crystal, case, theory, remark, result
isolated neutral Se–Hf atom pair, "lowest state found, classical two-body scattering using the repulsive portion of V(R), COM collision energy", scalar-relativistic r²SCAN, not checked against measurements, σm at 100 eV 4.77 Å²; σm at 300 eV 3.04 Å²; σm at 1000 eV 1.70 Å²; σm at 3000 eV 0.955 Å²
isolated neutral Ca–Cu atom pair, "lowest state found, classical two-body scattering using the repulsive portion of V(R), COM collision energy", scalar-relativistic MP2, not checked against measurements, σm at 100 eV 3.21 Å²; σm at 300 eV 1.91 Å²; σm at 1000 eV 1.02 Å²; σm at 3000 eV 0.507 Å²
isolated neutral Sc–Br atom pair, "lowest state found, classical two-body scattering using the repulsive portion of V(R), COM collision energy", scalar-relativistic PBE0, not checked against measurements, σm at 100 eV 4.13 Å²; σm at 300 eV 2.45 Å²; σm at 1000 eV 1.20 Å²; σm at 3000 eV 0.587 Å²
an isolated pair of neutral Ca and Sr atoms, "lowest electronic state found, classical scattering by the repulsive part of the potential, by centre-of-mass energy", scalar-relativistic ωB97M-V, not checked against measurements, σm at 100 eV 4.49 Å²; σm at 300 eV 2.58 Å²; σm at 1000 eV 1.26 Å²; σm at 3000 eV 0.604 Å²
isolated neutral Te–Re atom pair, "lowest state found, classical two-body scattering using the repulsive portion of V(R), COM collision energy", scalar-relativistic PBE0, not checked against measurements, σm at 100 eV 5.75 Å²; σm at 300 eV 3.74 Å²; σm at 1000 eV 2.14 Å²; σm at 3000 eV 1.20 Å²
isolated neutral Sn–Hf atom pair, "lowest state found, classical two-body scattering using the repulsive portion of V(R), COM collision energy", scalar-relativistic CCSD(T), not checked against measurements, σm at 100 eV 5.56 Å²
an isolated pair of neutral S and As atoms, "lowest electronic state found, classical scattering by the repulsive part of the potential, by centre-of-mass energy", scalar-relativistic CCSD(T), not checked against measurements, σm at 100 eV 3.55 Å²; σm at 300 eV 2.04 Å²; σm at 1000 eV 1.03 Å²
Pd + Pd system (two neutral atoms in free space), "lowest state found, classical two-body scattering using the repulsive portion of V(R), COM collision energy", scalar-relativistic PBE0, not checked against measurements, σm at 100 eV 4.91 Å²; σm at 300 eV 3.17 Å²; σm at 1000 eV 1.83 Å²; σm at 3000 eV 1.02 Å²